monoclinic ZrO2 in P21/c, Si on Zr's site, net spin 0 μB at charge 0 and 1 μB at charge -1, in a metastable form at charge 0 by DD-r2SCAN (remark: such values missed their lab check) → lattice relaxation energy in charge state 0, starting from the relaxed structure of charge state -1 2.02 eV, electron–phonon coupling strength (Huang–Rhys factor) in charge state 0, from the geometry of charge state -1 42, ħΩ (charge 0, 0/-1 configuration coordinate) 45 meV, ħΩ (charge -1, 0/-1 configuration coordinate) 26 meV
Si, Y on a lattice site, total magnetic moment 1 μB for q = 0 and 0 μB for q = -1 by HSE06 (remark: such values missed their lab check) → lattice relaxation energy in charge state 0, starting from the relaxed structure of charge state -1 0.12 eV, electron–phonon coupling strength (Huang–Rhys factor) in charge state 0, from the geometry of charge state -1 14, ħΩ (charge 0, 0/-1 configuration coordinate) 8 meV, lattice relaxation energy in charge state -1, starting from the relaxed structure of charge state 0 0.16 eV, electron–phonon coupling strength (Huang–Rhys factor) in charge state -1, from the geometry of charge state 0 15, ħΩ (charge -1, 0/-1 configuration coordinate) 11 meV
Ge, complex formed by a vacancy and C on a lattice site, total magnetic moment 0 μB for q = 0 and 1 μB for q = -1 by HSE06 (remark: the spin is unsure; may be a broken-symmetry spin state; from an extrapolated curve; such values missed their lab check) → lattice relaxation energy in charge state 0, starting from the relaxed structure of charge state -1 0.12 eV, electron–phonon coupling strength (Huang–Rhys factor) in charge state 0, from the geometry of charge state -1 11
sapphire (Al₂O₃), Ga at the Al position, total magnetic moment 1 μB for q = +1 and 0 μB for q = 0 by HSE06 (remark: from an extrapolated curve; such values missed their lab check) → lattice relaxation energy in charge state +1, starting from the relaxed structure of charge state 0 1.17 eV, electron–phonon coupling strength (Huang–Rhys factor) in charge state +1, from the geometry of charge state 0 21
beta-Si3N4 in P63/m, interstitial N, net spin 1 μB at charge +2 and 0 μB at charge +1 by DD-r2SCAN (remark: from an extrapolated curve; such values missed their lab check) → lattice relaxation energy in charge state +2, starting from the relaxed structure of charge state +1 1.52 eV, electron–phonon coupling strength (Huang–Rhys factor) in charge state +2, from the geometry of charge state +1 33
low quartz (O₂Si), Ir interstitial defect, total magnetic moment 1 μB for q = 0 and 0 μB for q = -1 by HISS (remark: such values missed their lab check) → lattice relaxation energy in charge state 0, starting from the relaxed structure of charge state -1 1.35 eV, electron–phonon coupling strength (Huang–Rhys factor) in charge state 0, from the geometry of charge state -1 57, ħΩ (charge 0, 0/-1 configuration coordinate) 19 meV, lattice relaxation energy in charge state -1, starting from the relaxed structure of charge state 0 1.31 eV, electron–phonon coupling strength (Huang–Rhys factor) in charge state -1, from the geometry of charge state 0 47, ħΩ (charge -1, 0/-1 configuration coordinate) 22 meV
gallium nitride GaN, complex formed by a vacant N site and Cd at the Ga position, total magnetic moment 0 μB for q = +2 and 1 μB for q = +1 by HISS (remark: one charge is never the lowest (negative U); such values missed their lab check) → lattice relaxation energy in charge state +2, starting from the relaxed structure of charge state +1 0.89 eV, electron–phonon coupling strength (Huang–Rhys factor) in charge state +2, from the geometry of charge state +1 45, ħΩ (charge +2, +2/+1 configuration coordinate) 17 meV, lattice relaxation energy in charge state +1, starting from the relaxed structure of charge state +2 0.99 eV, electron–phonon coupling strength (Huang–Rhys factor) in charge state +1, from the geometry of charge state +2 45, ħΩ (charge +1, +2/+1 configuration coordinate) 19 meV
zinc-blende Si₀.₅Ge₀.₅, Pt at the Si position, atomically ordered alloy, net magnetization 1 μB/cell (q = +1), 2 μB/cell (q = 0) by HSE06 (remark: the same atoms are lower as another defect; the spin is unsure; such values missed their lab check) → lattice relaxation energy in charge state +1, starting from the relaxed structure of charge state 0 0.10 eV, electron–phonon coupling strength (Huang–Rhys factor) in charge state +1, from the geometry of charge state 0 7.2, ħΩ (charge +1, +1/0 configuration coordinate) 14 meV, lattice relaxation energy in charge state 0, starting from the relaxed structure of charge state +1 0.11 eV, electron–phonon coupling strength (Huang–Rhys factor) in charge state 0, from the geometry of charge state +1 7.8, ħΩ (charge 0, +1/0 configuration coordinate) 14 meV